Task: estimate the r2SCAN+rVV10 result for Fm-3m BaF2(110) on R-3m KHoS2(10-14).
Answer: ideal work of separation 0.702 J m⁻², minimum distance across the interface d_min 2.33 angstrom and interfacial dipole energy -2.07 eV

Task: estimate the r2SCAN+rVV10 result for NaBr (100) covered by TiSi₂ (001) (Cmcm).
Answer: minimum distance across the interface d_min 2.90 angstrom and interfacial dipole energy 0.718 eV

Q: What does r²SCAN give for the interface between Hf₃Ge₂ and Si (111)?
A: The interfacial energy is 0.405 J m⁻².

Q: What does a dielectric-dependent hybrid+SOC give for PbTiO₃/YGaO₃ (substrate: LSAT(001)) (remark: this method failed a lab check: barrier for electrons)?
A: The electron barrier from the first layer into the second layer is 2.31 eV.